Calculated properties

Q: What does r2SCAN+D4 give for Ga2TeSSe (Cc) (remark: doubtful: it includes the strain energy of another functional's geometry)?
A: The enthalpy of mixing ΔH_mix from the Cc end members Ga2S2Se and Ga2Te2Se is 29.50 meV atom⁻¹.